DFT results

Compound, Space group, System, Functional, Result
rhombohedral B2 O6 Pb1 Sn1, R-3, -, HSE06, volume 12 Å³ per atom
tetragonal N1 Nb1 Zr1, P4/nmm, -, r2SCAN, width of the hyperbolic range of photon energy 0.00 eV; chroma C* 16; lightness L* 77.8; redness a* 5; yellowness b* 15; least plasma energy over polarisations 4.10 eV
rhombohedral Ni3 O8 Sb1 Zn2, R-3m, -, r2SCAN, bulk modulus 178 GPa
Cu2B2SeS3, C2, -, TASK, calculated excess of the least direct gap over the band gap in TASK 0.00 eV
α-MnAs, P63/mmc, (20-21) surface, r2SCAN, work function 4.7 eV
rhombohedral C2 Nb2 Ti1, R-3m, spin-orbit: if heavy, r2SCAN, "logarithmic mean energy of the phonons that couple in r2SCAN, with any correction for spin-orbit coupling 31.4 meV; product of λ and the phonons' mean square energy in r2SCAN, with any correction for spin-orbit coupling 459 meV²"
ScNi2In, Fm-3m, "(111) surface, no spin", r2SCAN, surface energy 1.7 J/m²
tetragonal Ba2 Cu1 O4 Sc1, P4/mmm, -, r2SCAN+U, density 5.46 g/cm³; energy above competing phases -38 meV/atom
orthorhombic Mg1 O4 Zn3, Pmn2_1, temperature: 300, r2SCAN, lattice thermal conductivity along c at 300 K by the Boltzmann equation in r2SCAN 30.19 W/(m K)
orthorhombic C3 Cr2 V2, Cmcm, -, r2SCAN, shear modulus 155 GPa; Young's modulus 382 GPa
maslovite (BiPtTe), -, "gap: HSE06, wavelength: 193, period: 100, width: 30, height: 300", "r2SCAN+rVV10, with independent particles", film's refractive index n at 193 nm 1.33; film's extinction coefficient k at 193 nm 2.03
rhombohedral Cd1 Ir1 O6 Sr3, R-3c, -, time-dependent r2SCAN, main peak of electron energy loss by TDDFT 32.4 eV